Calculated properties

Ga$_{3}$Pr$_{3}$Ge$_{2}$O$_{10}$S$_{3}$ (P$\bar{6}$2c)
functional: DFT-PBEsol
formation enthalpy: -2.2 eV/atom